Mg$_{2}$Nb$_{2}$O$_{7}$ [C2/m, monoclinic] was studied in optPBE-vdW, where its calculated E$_{g}$^dir equals 3.717 eV.